DFT results

formula	space group	case	experiment	theory	workfunction [eV]
hexagonal TaC	P6₃/mmc, No. 194	(101̄2) face	TaC (Fm-3m): work function = 3.93 eV (298 K)	r²SCAN	4.33